Relaxed structures from a DFT study of Cr on Si's site at the Si core of the 90° Shockley partial in SiC (F-43m)

They can include metastable forms and reference structures, such as a clean host or a free molecule. Learned potentials proposed many of the starting structures, and made any amorphous part.

The defect in the dipole's cell (C288CrSi287, net moment 2 μB), relaxed in r2SCAN:
576
Lattice="15.0888 -15.1411 0.0158 16.9147 15.1411 -0.0209 0 0 12.3218" pbc="T T T"
C 12.055 -10.414 0.01
Si 13.837 -9.778 0.009
C 8.442 -7.882 0.017
C 13.823 -7.882 0.006
Si 15.608 -7.254 0.006
C 15.644 -5.363 0.005
C 20.928 -5.382 0.006
Si 22.7 -4.787 0.023
Si 6.598 -4.701 0.01
Si 17.432 -4.735 0.003
C 22.753 -2.901 0.024
C 27.846 -2.916 0.007
C 6.519 -2.814 0.005
C 17.538 -2.845 0
Si 2.877 -2.196 0.009
Si 14.03 -2.196 0.001
C 2.629 -0.307 0.02
C 14.288 -0.312 0.001
Si 6.052 0.362 0.026
C 16.277 2.212 -0.002
C 27.269 2.158 0.004
C 11.071 2.348 -0.003
Si 18.079 2.842 -0.006
Si 29.045 2.83 -0.008
Si 12.824 2.899 0.002
C 18.153 4.733 0.001
C 23.549 4.682 0.028
C 12.868 4.766 0.007
Si 25.352 5.331 0.004
Si 14.63 5.379 0.003
Si 19.949 5.354 0.005
C 9.341 7.245 -0.001
C 14.637 7.256 0.006
C 19.965 7.252 0.002
Si 11.105 7.854 0.02
Si 16.401 7.889 0
Si 21.754 7.886 0.007
C 11.082 9.716 0.048
C 16.364 9.776 -0.004
C 21.729 9.786 -0.004
Si 12.828 10.356 0.005
Si 18.128 10.41 -0.008
C 18.032 12.3 -0.016
Si 14.471 12.908 -0.018
Si 10.901 0.505 0.122
Si 23.544 2.756 0.065
Si 24.523 -2.323 0.17
C 25.057 -0.499 0.606
Si 8.8 0.504 1.216
C 26.591 -0.493 1.315
C 13.054 -12.935 1.545
Si 14.816 -12.296 1.548
C 14.739 -10.406 1.548
C 20.03 -10.365 1.532
Si 16.507 -9.772 1.546
C 11.13 -7.886 1.547
C 16.492 -7.885 1.545
C 21.775 -7.879 1.54
Si 12.93 -7.253 1.548
Si 18.262 -7.252 1.544
C 12.965 -5.351 1.547
C 18.292 -5.37 1.543
C 7.55 -5.3 1.548
Si 20.067 -4.754 1.546
Si 9.369 -4.667 1.514
Si 14.771 -4.729 1.546
C 20.149 -2.869 1.54
C 14.877 -2.836 1.547
C 9.415 -2.745 1.463
Si 11.335 -2.153 1.528
Si 16.695 -2.204 1.539
C 22.171 -0.382 1.489
C 16.934 -0.318 1.525
Si 18.76 0.311 1.498
Si 30.176 0.312 1.508
C 3.258 2.229 1.533
C 13.647 2.221 1.542
C 18.96 2.199 1.528
C 8.45 2.323 1.48
Si 20.795 2.804 1.533
Si 4.979 2.906 1.519
Si 10.201 2.949 1.531
Si 15.425 2.85 1.541
C 15.496 4.737 1.543
C 20.846 4.709 1.542
C 26.244 4.667 1.539
C 10.221 4.797 1.541
Si 6.695 5.406 1.513
Si 11.99 5.383 1.546
Si 17.275 5.368 1.541
C 17.29 7.259 1.541
C 22.667 7.251 1.549
Si 13.748 7.874 1.547
Si 19.071 7.891 1.54
C 13.714 9.751 1.548
C 19.04 9.786 1.536
Si 15.463 10.396 1.536
Si 20.82 10.43 1.535
C 15.371 12.281 1.523
Si 17.11 12.931 1.522
C 16.891 14.822 1.513
Si 11.132 -9.803 1.551
Si 23.546 -7.292 1.552
Si 7.544 -7.232 1.559
C 23.542 -5.444 1.56
Si 25.292 -4.837 1.626
C 3.822 -2.815 1.555
Si 21.924 -2.272 1.553
Si 26.965 -2.329 1.554
Si 5.606 -2.142 1.566
C 5.312 -0.256 1.613
C 11.743 -0.296 1.582
Si 3.474 0.344 1.563
Si 13.494 0.331 1.554
Si 26.27 2.727 1.551
Si 22.654 5.328 1.567
C 11.989 7.245 1.557
C 25.263 -2.994 1.715
C 24.384 2.107 1.656
Si 23.92 0.232 1.869
C 9.115 -0.277 2.922
Si 8.606 -2.104 3.029
C 29.28 -0.335 3.009
Si 21.34 0.268 3.018
Si 27.403 0.265 2.962
Si 7.576 2.953 3.021
C 7.578 4.806 3.046
C 15.713 -12.926 3.088
Si 17.463 -12.286 3.092
C 12.051 -10.422 3.088
C 17.394 -10.402 3.087
Si 13.835 -9.782 3.087
Si 19.149 -9.759 3.082
C 8.442 -7.885 3.096
C 13.823 -7.886 3.086
C 19.131 -7.887 3.084
Si 15.608 -7.256 3.085
Si 20.895 -7.272 3.082
Si 10.237 -7.233 3.086
C 15.645 -5.365 3.084
C 20.903 -5.415 3.086
C 10.258 -5.307 3.075
Si 22.669 -4.845 3.093
Si 12.081 -4.704 3.088
Si 17.431 -4.736 3.083
Si 6.652 -4.637 3.092
C 22.676 -3.019 3.09
C 27.848 -2.902 3.102
C 12.165 -2.804 3.096
C 17.534 -2.848 3.08
C 6.647 -2.666 3.089
Si 2.864 -2.198 3.087
Si 14.023 -2.19 3.09
Si 19.325 -2.224 3.077
C 2.616 -0.308 3.085
C 14.293 -0.307 3.107
C 19.545 -0.335 3.056
Si 0.82 0.323 3.069
Si 10.875 0.35 3.1
Si 16.102 0.324 3.084
C 11.019 2.239 3.064
C 16.285 2.212 3.078
C 21.658 2.156 3.096
C 27.244 2.164 3.064
C 5.821 2.354 3.068
Si 18.087 2.841 3.073
Si 29.033 2.819 3.059
Si 12.792 2.857 3.078
C 12.848 4.737 3.085
C 18.159 4.735 3.078
C 23.546 4.681 3.128
Si 25.352 5.327 3.086
Si 9.342 5.402 3.075
Si 14.619 5.364 3.083
Si 19.957 5.358 3.082
C 14.629 7.245 3.085
C 9.338 7.254 3.083
C 19.977 7.264 3.08
Si 11.107 7.848 3.103
Si 16.396 7.883 3.081
Si 21.771 7.905 3.085
C 11.091 9.7 3.13
C 16.359 9.77 3.076
C 21.762 9.829 3.075
Si 12.827 10.359 3.094
Si 18.123 10.406 3.073
C 18.024 12.295 3.064
Si 14.465 12.917 3.055
Si 6.009 0.502 3.206
Si 23.533 2.757 3.185
Si 24.357 -2.348 3.267
C 23.844 -0.513 3.732
Si 8.104 0.513 4.247
C 22.304 -0.502 4.404
C 26.734 -0.38 4.547
C 13.038 -12.938 4.622
Si 14.808 -12.3 4.627
C 14.734 -10.409 4.629
C 20.029 -10.363 4.631
Si 11.15 -9.781 4.63
Si 16.504 -9.774 4.628
C 11.141 -7.874 4.624
C 16.488 -7.887 4.627
C 21.777 -7.878 4.622
Si 18.259 -7.255 4.624
Si 23.546 -7.282 4.638
Si 7.544 -7.233 4.636
Si 12.935 -7.248 4.626
C 12.971 -5.351 4.623
C 18.287 -5.376 4.625
C 23.544 -5.428 4.645
C 7.549 -5.301 4.632
Si 20.06 -4.767 4.624
Si 9.365 -4.665 4.625
Si 14.775 -4.729 4.625
C 20.135 -2.893 4.621
C 3.806 -2.832 4.621
C 14.884 -2.84 4.625
C 9.405 -2.737 4.624
Si 21.906 -2.329 4.612
Si 26.96 -2.272 4.632
Si 16.697 -2.204 4.621
Si 5.573 -2.145 4.624
C 16.936 -0.318 4.621
Si 3.415 0.335 4.641
Si 13.441 0.34 4.648
Si 18.74 0.315 4.603
Si 30.152 0.309 4.57
C 3.252 2.229 4.62
C 13.639 2.222 4.622
C 18.948 2.205 4.617
C 8.437 2.322 4.551
Si 15.424 2.847 4.618
Si 20.775 2.819 4.621
Si 26.34 2.807 4.637
Si 4.977 2.91 4.619
Si 10.194 2.904 4.6
C 15.494 4.735 4.622
C 20.839 4.72 4.627
C 26.28 4.711 4.622
C 10.215 4.769 4.61
Si 22.647 5.34 4.649
Si 6.697 5.403 4.596
Si 11.984 5.371 4.627
Si 17.275 5.365 4.619
C 11.987 7.237 4.639
C 17.289 7.256 4.62
C 22.664 7.258 4.63
Si 13.747 7.868 4.627
Si 19.069 7.886 4.62
C 13.716 9.742 4.627
C 19.036 9.78 4.613
Si 15.462 10.396 4.615
Si 20.814 10.421 4.613
C 15.369 12.286 4.601
Si 17.109 12.931 4.601
C 16.887 14.824 4.583
Si 25.301 -4.826 4.684
C 25.278 -2.974 4.74
Si 11.298 -2.153 4.653
C 5.159 -0.282 4.672
C 11.591 -0.269 4.694
C 24.558 2.142 4.741
Si 24.989 0.259 4.953
C 7.813 -0.288 5.944
Si 21.513 0.259 6.048
Si 8.316 -2.139 6.092
C 19.633 -0.338 6.103
C 29.361 -0.339 6.126
Si 27.567 0.264 6.081
C 21.69 2.157 6.138
C 5.874 2.255 6.141
Si 7.587 2.938 6.1
C 7.578 4.793 6.128
Si 9.344 5.389 6.149
C 18.029 12.298 6.144
Si 14.471 12.908 6.143
C 15.709 -12.927 6.169
Si 17.458 -12.286 6.171
C 12.054 -10.414 6.172
C 17.395 -10.398 6.169
Si 13.837 -9.778 6.171
Si 19.149 -9.744 6.164
C 8.443 -7.882 6.177
C 13.823 -7.882 6.168
C 19.137 -7.871 6.165
Si 15.608 -7.254 6.168
Si 20.907 -7.255 6.164
Si 10.241 -7.241 6.165
C 15.644 -5.363 6.167
C 20.927 -5.382 6.168
C 10.271 -5.329 6.153
Si 22.7 -4.787 6.184
Si 6.599 -4.697 6.17
Si 12.089 -4.714 6.164
Si 17.432 -4.734 6.165
C 22.753 -2.901 6.185
C 27.845 -2.916 6.168
C 6.522 -2.807 6.163
C 12.191 -2.821 6.165
C 17.538 -2.845 6.162
Si 2.873 -2.196 6.169
Si 14.031 -2.196 6.165
Si 19.336 -2.221 6.153
C 2.615 -0.309 6.19
C 14.292 -0.313 6.168
Si 0.81 0.321 6.163
Si 16.091 0.323 6.154
Si 6.044 0.359 6.166
C 16.278 2.212 6.16
C 27.268 2.158 6.166
C 11.073 2.349 6.153
Si 18.079 2.843 6.156
Si 23.544 2.756 6.226
Si 29.044 2.83 6.154
Si 12.825 2.9 6.161
C 18.153 4.733 6.162
C 23.549 4.682 6.189
C 12.868 4.766 6.166
Si 25.352 5.331 6.165
Si 14.63 5.379 6.164
Si 19.95 5.354 6.165
C 9.34 7.243 6.158
C 14.636 7.256 6.167
C 19.966 7.253 6.163
Si 11.104 7.853 6.181
Si 16.4 7.888 6.16
Si 21.755 7.887 6.167
C 11.081 9.716 6.208
C 16.363 9.775 6.156
C 21.73 9.788 6.156
Si 12.827 10.356 6.166
Si 18.127 10.409 6.153
Si 24.523 -2.324 6.331
Si 10.915 0.503 6.287
C 25.056 -0.5 6.767
Si 8.804 0.507 7.292
C 26.591 -0.493 7.477
C 9.399 -2.736 7.611
C 22.171 -0.382 7.65
C 8.454 2.322 7.616
C 13.053 -12.935 7.707
Si 14.816 -12.296 7.711
C 14.739 -10.406 7.71
C 20.033 -10.371 7.693
Si 11.131 -9.803 7.713
Si 16.507 -9.772 7.709
C 11.13 -7.885 7.709
C 16.492 -7.885 7.707
C 21.777 -7.885 7.701
Si 12.93 -7.253 7.709
Si 18.262 -7.252 7.706
Si 23.546 -7.294 7.712
Si 7.544 -7.233 7.719
C 12.965 -5.351 7.71
C 18.292 -5.37 7.705
C 23.542 -5.446 7.72
C 7.547 -5.302 7.707
Si 20.067 -4.754 7.707
Si 9.363 -4.663 7.67
Si 14.771 -4.729 7.708
C 20.149 -2.87 7.701
C 3.822 -2.816 7.713
C 14.878 -2.836 7.71
Si 21.924 -2.273 7.715
Si 26.965 -2.329 7.715
Si 16.695 -2.204 7.701
Si 5.605 -2.15 7.722
Si 11.327 -2.146 7.69
C 16.936 -0.318 7.688
Si 3.483 0.342 7.72
Si 13.491 0.331 7.721
Si 18.76 0.311 7.66
Si 30.175 0.312 7.672
C 3.263 2.227 7.692
C 13.646 2.222 7.702
C 18.96 2.199 7.689
Si 26.269 2.727 7.713
Si 20.795 2.804 7.694
Si 4.986 2.899 7.675
Si 15.424 2.85 7.702
Si 10.2 2.952 7.683
C 15.495 4.737 7.703
C 20.846 4.709 7.704
C 26.244 4.667 7.7
C 10.221 4.799 7.699
Si 22.654 5.328 7.728
Si 6.699 5.398 7.672
Si 11.99 5.383 7.706
Si 17.275 5.368 7.702
C 11.989 7.245 7.718
C 17.29 7.259 7.702
C 22.666 7.251 7.71
Si 13.748 7.874 7.708
Si 19.07 7.89 7.701
C 13.714 9.751 7.71
C 19.039 9.786 7.696
Si 15.463 10.396 7.697
Si 20.819 10.428 7.695
C 15.371 12.281 7.684
Si 17.11 12.93 7.683
C 16.889 14.822 7.679
Si 25.291 -4.838 7.786
C 5.334 -0.263 7.761
C 11.741 -0.291 7.752
C 24.384 2.107 7.817
C 25.263 -2.994 7.876
Si 23.92 0.232 8.03
C 9.059 -0.285 8.981
Si 27.402 0.265 9.124
C 15.718 -12.927 9.249
C 12.051 -10.421 9.25
C 17.397 -10.403 9.248
Si 13.835 -9.782 9.248
Si 19.152 -9.764 9.243
C 13.823 -7.886 9.247
C 19.133 -7.891 9.244
Si 15.608 -7.256 9.246
Si 20.897 -7.276 9.243
Si 10.235 -7.23 9.246
C 15.645 -5.366 9.246
C 20.904 -5.418 9.247
C 10.254 -5.3 9.234
Si 12.078 -4.701 9.248
Si 17.431 -4.736 9.245
C 17.534 -2.848 9.242
C 6.636 -2.686 9.247
Si 2.869 -2.199 9.248
Si 19.325 -2.224 9.238
Si 8.569 -2.106 9.182
C 2.631 -0.308 9.246
C 19.546 -0.336 9.217
C 29.279 -0.336 9.171
Si 0.827 0.323 9.23
Si 16.102 0.324 9.246
Si 21.34 0.268 9.18
C 11.012 2.25 9.222
C 16.284 2.212 9.239
C 27.244 2.164 9.225
C 5.833 2.336 9.222
Si 18.086 2.841 9.234
Si 29.033 2.819 9.221
Si 7.583 2.923 9.177
Si 12.789 2.859 9.236
C 12.848 4.739 9.245
C 18.158 4.735 9.239
C 7.583 4.791 9.204
Si 25.352 5.328 9.247
Si 9.343 5.399 9.236
Si 14.619 5.365 9.243
Si 19.956 5.357 9.243
C 14.63 7.246 9.246
C 9.338 7.252 9.244
C 19.976 7.263 9.241
Si 16.396 7.883 9.241
Si 21.77 7.902 9.246
C 16.36 9.771 9.237
C 21.759 9.825 9.236
Si 18.124 10.407 9.234
C 18.027 12.296 9.224
Si 14.465 12.917 9.216
Si 17.468 -12.287 9.251
C 8.442 -7.885 9.257
Si 22.669 -4.846 9.253
Si 6.648 -4.646 9.252
C 22.676 -3.02 9.25
C 27.848 -2.902 9.263
C 12.159 -2.803 9.257
Si 14.02 -2.19 9.251
C 14.292 -0.307 9.271
Si 10.834 0.362 9.252
Si 6.072 0.486 9.34
C 21.658 2.156 9.257
Si 23.533 2.757 9.346
C 23.546 4.681 9.289
Si 11.107 7.848 9.263
C 11.091 9.7 9.29
Si 12.827 10.359 9.255
Si 24.357 -2.348 9.428
C 23.844 -0.514 9.893
Cr 8.211 0.479 10.518
C 22.304 -0.502 10.565
C 26.734 -0.38 10.708
Si 30.154 0.31 10.73
C 8.447 2.374 10.729
C 16.891 14.824 10.742
C 13.04 -12.938 10.782
Si 14.81 -12.3 10.787
C 14.735 -10.409 10.789
C 20.034 -10.37 10.79
Si 11.15 -9.78 10.79
Si 16.505 -9.775 10.788
C 11.14 -7.872 10.784
C 16.489 -7.888 10.787
C 21.779 -7.883 10.783
Si 18.259 -7.256 10.784
Si 23.547 -7.284 10.799
Si 7.543 -7.234 10.798
Si 12.935 -7.247 10.786
C 12.97 -5.351 10.783
C 18.287 -5.377 10.785
C 23.544 -5.429 10.806
C 7.547 -5.304 10.793
Si 20.061 -4.768 10.784
Si 25.301 -4.826 10.845
Si 9.36 -4.66 10.786
Si 14.774 -4.729 10.785
C 20.135 -2.894 10.782
C 3.811 -2.83 10.784
C 14.883 -2.84 10.784
C 9.39 -2.722 10.785
Si 21.906 -2.329 10.772
Si 26.96 -2.272 10.793
Si 5.583 -2.153 10.785
Si 11.288 -2.15 10.81
Si 16.697 -2.204 10.782
C 5.211 -0.281 10.822
C 11.568 -0.266 10.846
C 16.937 -0.319 10.781
Si 3.442 0.337 10.794
Si 13.431 0.342 10.804
Si 18.741 0.314 10.764
C 3.262 2.228 10.779
C 13.633 2.223 10.781
C 18.948 2.204 10.778
Si 15.421 2.847 10.778
Si 20.775 2.819 10.782
Si 26.34 2.807 10.798
Si 4.988 2.9 10.779
Si 10.203 2.919 10.767
C 15.493 4.735 10.782
C 20.839 4.719 10.788
C 26.279 4.711 10.783
C 10.223 4.782 10.773
Si 22.647 5.34 10.81
Si 6.703 5.396 10.755
Si 11.989 5.378 10.788
Si 17.274 5.365 10.78
C 11.99 7.241 10.8
C 17.289 7.256 10.781
C 22.663 7.257 10.791
Si 13.749 7.87 10.788
Si 19.069 7.886 10.781
C 13.717 9.744 10.789
C 19.037 9.781 10.774
Si 15.463 10.398 10.776
Si 20.815 10.421 10.775
C 15.37 12.287 10.762
Si 17.111 12.932 10.761
C 25.278 -2.974 10.901
C 24.558 2.142 10.902
Si 24.988 0.259 11.114
Si 21.513 0.259 12.209
Si 27.568 0.264 12.241
C 15.712 -12.927 12.329
Si 17.461 -12.286 12.33
C 17.396 -10.399 12.328
Si 19.15 -9.746 12.322
C 19.138 -7.871 12.324
Si 20.907 -7.256 12.323
Si 10.24 -7.24 12.325
C 10.27 -5.327 12.313
Si 12.088 -4.713 12.323
C 12.19 -2.821 12.321
Si 8.317 -2.15 12.29
Si 19.336 -2.221 12.314
C 7.788 -0.33 12.28
C 19.633 -0.339 12.263
C 29.362 -0.339 12.285
Si 0.818 0.322 12.319
Si 16.09 0.323 12.312
C 21.69 2.157 12.298
C 5.873 2.257 12.314
Si 7.584 2.94 12.28
C 7.579 4.796 12.298
Si 9.345 5.391 12.312
